Within TPSS, AlPt₃Na (space group P6/mmm, hexagonal) is found to have a calculated energy gap of 0.00 eV.